First-principles data

## wurtzite-type Ga0.67Sc0.33N(0001) capacitor with Ta-terminated TaN(111) electrodes at zero bias, 8 cation planes thick, ordered alloy with zigzag chains of the rarer cation, rock-salt TaN strained to fit the film, single domain, at the interface that the polarization points toward
r2SCAN+rVV10 results
remark: not checked against measurements; the electrode is strained by up to 6.5%; an interface reacted; the film reconstructed here
vertical distance between the outermost film cations and the electrode's surface plane: 2.70 Å
first-layer buckling of the electrode: 0.31 Å
total Bader charge in the interface-side half of the electrode slab: 12.70 e/nm²
average net Bader charge of the outermost N in the film: -1.68 e
max. height of film N above the film's terminating cation layer: 1.69 Å

## bare Si(100), with buckled dimers (p(2×2)), C atom (bonded to 2 H, C and S) of intact adsorbed EtSH, coverage 0.85 per nm²
HSE06 ΔSCF on r2SCAN+rVV10 geometries results
remark: not checked against measurements; at best metastable, as a reacted form is lower; less sure, as electrons probably drifted into a level that the hole pulls down
core-level C 1s binding-energy shift (relative to C bonded to 2 H, C and S in gaseous EtSH): -0.74 eV

## OH-terminated amorphous SiO2 (4.1 OH nm⁻²), reaction O-H* + AsH3 → O-AsH2* + H2, 1.45 nm² supercell
HSE06-D3(BJ)//r2SCAN+rVV10 results
remark: r2SCAN+rVV10 missed its lab check on barriers; one patch of a glass that a learned potential made; the slab has a lower form
transition-state energy relative to the adsorbed state: 2.79 eV
transition-state energy relative to the separated reactants: 2.26 eV

## surface-bound Al(2,4-pentanedionate)I2 on NiAl (110), Al/Ni-terminated, acac: acetylacetonate
optB88-vdW//rev-vdW-DF2 results
remark: the same calculation in rev-vdW-DF2 missed its lab check on binding energies
adsorption free energy in the harmonic approximation at 200 °C and 10 Pa: 0.53 eV
adsorption free energy in the harmonic approximation at 300 °C and 10 Pa: 0.87 eV
adsorption free energy in the harmonic approximation at 400 °C and 10 Pa: 1.21 eV

## AlSb (aluminum antimonide) (F-43m), interstitial hydrogen atom, N_defect = 1e20 cm^-3, charge state -1, free-carrier scattering omitted
r2SCAN + T-matrix and Boltzmann transport results
remark: this method missed its lab check on dopants that give free carriers; the defect's scattering is probably a little low
drop in κ_lat at T = 300 K: 56 %
1/κ_defective − 1/κ_pristine at 300 K: 21 m K/kW

## the reaction CH2C(O)O* → CHC(O)O* + H* on Ir(211)
optB88-vdW//rev-vdW-DF2 results
remark: the same calculation in rev-vdW-DF2 missed its lab check
activation energy from the adsorbed reactant: 0.76 eV

## (10-10)-oriented GaN with one Ga–OH bond per surface Ga and one N–H bond per surface N, etch step *Ga + *OH + HF(g) + HF(g) → *Ga-F + HF(g) + H2O(g) (HF turning OH into H2O, with a second HF as the proton's relay), 0.99 nm² surface cell
HSE06-D3(BJ)//r2SCAN+rVV10 results
calculated electronic gap of the starting thin slab model, counting surface states: 3.84 eV
position of the slab's highest filled level prior to reaction, with the vacuum level set to zero: -7.14 eV
pre-reaction lowest unoccupied energy level of the slab with respect to vacuum: -3.30 eV
calculated gap between the highest occupied and lowest unoccupied levels of the thin slab, surface states included, after the step and loss of any gaseous product: 3.84 eV
E_HOMO of the reacted slab (E_vac = 0, any gas product removed): -7.41 eV
slab LUMO energy vs. vacuum after reaction, with any gas-phase product removed: -3.57 eV

## electron-impact ion-pair formation of V⁺ and I⁻ from gas-phase VI
r2SCAN-D4//ωB97X-D3(BJ) results
remark: not checked against measurements
thermodynamic energy threshold E_thr at 0 K: 6.98 eV